crystal; space group; method; result
CuMn2Fe3(PO4)6; P1; r²SCAN+U; "opposite-spin valence band edge below the VBM 0.19 eV; onset of opposite-spin states above the bottom of the conduction band 2.27 eV"
LaIn₃; P6₃/mmc; r²SCAN; "shortest In–In distance 3.13 Å; shortest La–In bond length 3.31 Å"
NiCo₂Te₆; P-31m; r²SCAN+rVV10; "unscreened Drude ħω_p 4.35 eV; minimum principal-axis bare plasma energy ħω_p,min 3.30 eV; energy of the lowest plasmon mode 18.73 eV; percentage of solar radiation absorbed by an opaque slab 43 %; T_lum (film thickness 10 nm) 23 %; width of the photon-energy range with hyperbolic dispersion 0.00 eV"
C₈H₇CuF₃N₄O₄S; Cc; r²SCAN+rVV10; "magnitude of e²qQ/h at the S site 3.32 MHz; S NQR frequency ν_NQR (highest line) 1.74 MHz"